Simulation summary

DyNi(SO₄)(OH)₃ (space group Pnma, orthorhombic) by r2SCAN+U → root mean square displacement (RMSD) of O along the crystallographic a axis at 298 K 0.095 angstrom, b-axis RMS displacement of O at 298 K 0.104 angstrom, rms thermal displacement of O atoms parallel to c at 298 K 0.097 angstrom
Mg2CrN3 (space group Cmc21), at 600 K by r2SCAN meta-GGA → lattice thermal conductivity (κ<sub>l</sub>) along [100] 11 W/(m K), lattice thermal conductivity κ<sub>l</sub> in the b direction 12 W/(m K), phonon thermal conductivity parallel to c 13 W/(m K)
φ-Mn<sub>3</sub>Al<sub>10</sub> by r2SCAN meta-GGA (remark: without LO-TO splitting) → highest optical phonon frequency at Γ 430 cm⁻¹
AgCuMgF6 (space group P-31c) by r2SCAN meta-GGA → highest phonon frequency ω<sub>max</sub> 512 cm⁻¹, highest longitudinal-optic mode frequency at the Brillouin zone centre 512 cm⁻¹, mean vibrational frequency 266 cm⁻¹, first-moment Debye temperature 511 K, max. phononic bandgap width 19 cm⁻¹, ZPVE 49.5 meV per atom
LaPO4 (space group P6222) by r2SCAN meta-GGA (remark: signs depend on the cell's orientation) → piezoelectric constant d14 -0.3 pC/N
rhombohedral Sc<sub>5</sub>C (space group R-3m) by r2SCAN meta-GGA → formation enthalpy -0.3 eV per atom
BiSiF7 (space group P21) by r2SCAN meta-GGA → calculated band gap of the nonpolar reference structure 5.74 eV
Sb2S3 (space group C2/m) by r2SCAN with spin–orbit coupling (remark: The undoped crystal's own electrons and holes change the coefficient by 10 μV/K or more up to 10¹⁸ per cm³ at 900 K, and the second set's often at heavier doping and lower temperature too. Those values hang on the gap, and on giving electrons and holes the same relaxation time. r2SCAN usually makes a gap too narrow. HSE06 gives these bands a gap of 1.69 eV) → ratio of electrical conductivity to relaxation time along the highest-conductivity axis at 900 K without doping 0.0056 ×10¹⁸ per Ω m s, second-highest principal conductivity over scattering time at 900 K without doping 0.0031 ×10¹⁸ per Ω m s, undoped conductivity-to-relaxation-time ratio in the third most conductive principal direction at 900 K 0.0027 ×10¹⁸ per Ω m s
LiY(BH4)4 (space group P-42m), electrons by r2SCAN with spin–orbit coupling → thermoelectric power at 300 K and a carrier density of 1e+18 cm⁻³ -674 uV/K, thermoelectric power at 300 K and a carrier density of 1e+19 cm⁻³ -476 uV/K, thermoelectric power at 300 K and a carrier density of 1e+20 cm⁻³ -280 uV/K, thermoelectric power at 300 K and a carrier density of 1e+21 cm⁻³ -99 uV/K
monoclinic CaMg<sub>3</sub>Si<sub>4</sub>O<sub>12</sub> (space group C2) by r2SCAN meta-GGA → high-frequency dielectric constant 2.78, lattice contribution to the static dielectric constant 4.56, optical index n 1.67, birefringence magnitude 0.025, reflectivity below the band gap 0.063, clamped-ion polarisability 19.3 Å³ per formula unit
rhombohedral ZrCl (space group R-3m) by HSE06 with spin–orbit coupling → number density of carriers of each sign without doping at 300 K 2.3e+20 cm⁻³, number density of carriers of each sign without doping at 600 K 3e+20 cm⁻³, number density of carriers of each sign without doping at 900 K 4e+20 cm⁻³
tetragonal Cs<sub>2</sub>MnF<sub>5</sub> (space group P4/mmm) by r2SCAN+U → average frequency weighted by the Cs partial VDOS 60 cm⁻¹, average frequency weighted by the Mn partial VDOS 300 cm⁻¹, average frequency weighted by the F partial VDOS 258 cm⁻¹
trigonal Sc<sub>3</sub>As<sub>2</sub>S (space group P-3m1) by r2SCAN meta-GGA → resistivity temperature coefficient α at 300 K 0.39 % per K, electrical resistivity at 77 K 2.0 μΩ-cm, ρ<sub>wire</sub> (8 nm, 300 K, best of three axes) 43 μΩ-cm, 300 K current-weighted mean free path of conduction electrons 9.9 nm, Drude relaxation time at 300 K 14 fs, carrier thermal conductivity at 300 K according to the Wiedemann–Franz law 38 W/(m K)
Sr4CoTaO8 (space group Cmmm), at 600 K by r2SCAN+U → wavenumber below which vibrational modes carry 50% of the heat current 66 cm⁻¹, wavenumber below which vibrational modes carry 90% of the heat current 349 cm⁻¹
pyrite-type GeN<sub>2</sub> (space group Pa-3) by r2SCAN meta-GGA → average on-site IFC (Ge) 359 N/m, average on-site IFC (N) 398 N/m
tetragonal La<sub>2</sub>Hf<sub>2</sub>O<sub>5</sub>Se<sub>2</sub> (space group I4/mmm) by r2SCAN meta-GGA → high-frequency dielectric constant 5.22, lattice contribution to the static dielectric constant 10.3, optical index n 2.28, birefringence magnitude 0.117, reflectivity below the band gap 0.153, clamped-ion polarisability 28.5 Å³ per formula unit
tetragonal BaSr<sub>3</sub>Sb<sub>2</sub>O (space group I4mm) by r2SCAN+rVV10 and r2SCAN (remark: signs depend on the cell's orientation) → piezo constant e15 0.12 C/m2, piezo constant e31 0.13 C/m2, piezo constant e33 -1.00 C/m2
orthorhombic TiFeP (space group Pnma) by r2SCAN meta-GGA → square root of the per-axis mean-square displacement (MSD) of Ti at 0 K 0.040 angstrom, square root of the per-axis mean-square displacement (MSD) of Fe at 0 K 0.040 angstrom, square root of the per-axis mean-square displacement (MSD) of P at 0 K 0.043 angstrom
K2NaAlAs2 (space group Ibam) by r2SCAN and r2SCAN+rVV10 → high-frequency dielectric constant 5.73, lattice contribution to the static dielectric constant 4.38, optical index n 2.39, birefringence magnitude 0.299, reflectivity below the band gap 0.169, clamped-ion polarisability 23.3 Å³ per formula unit
ErSF (space group P4/nmm), at 600 K by r2SCAN meta-GGA → wavenumber below which vibrational modes carry 50% of the heat current 68 cm⁻¹, wavenumber below which vibrational modes carry 90% of the heat current 247 cm⁻¹
rhombohedral BSe (space group R-3m) by r2SCAN+rVV10 → smallest boron–boron separation d<sub>min</sub> 1.68 angstrom, d<sub>NN</sub>(B–Se) 2.09 angstrom
LaYTe3 (space group Cmcm) by r2SCAN+rVV10 → square root of the per-axis mean-square displacement (MSD) of La at 298 K 0.109 angstrom, square root of the per-axis mean-square displacement (MSD) of Y at 298 K 0.100 angstrom, square root of the per-axis mean-square displacement (MSD) of Te at 298 K 0.107 angstrom
Ca2ZnPN (space group P21/m), at 300 K by r2SCAN meta-GGA → lattice thermal conductivity (κ<sub>l</sub>) along [100] 5.1 W/(m K), lattice thermal conductivity κ<sub>l</sub> in the b direction 6.6 W/(m K), phonon thermal conductivity parallel to c 3.6 W/(m K)
Ta<sub>4</sub>AlC<sub>3</sub> MAX phase by r2SCAN meta-GGA → sum of the 0 K compliance matrix elements S<sub>11</sub> and S<sub>12</sub> 1.99 1/TPa, elastic compliance S<sub>13</sub> at 0 K -0.75 1/TPa, elastic compliance S<sub>33</sub> at 0 K 3.13 1/TPa